Calculated properties

O interstitial at the asymmetric 86° (8 -9 1 5)/(4 -3 -1 -15) grain boundary in hcp Ru, ML-potential energy ranking 27 of 143 (1 = lowest energy), solute loading 0.97 atoms per nm²
functional: r2SCAN meta-GGA
minimum O–Ru separation: 1.99 angstrom
q<sub>Bader</sub>(O solute): -0.96 e
volume of the Voronoi polyhedron around the O solute: 10.8 Å^3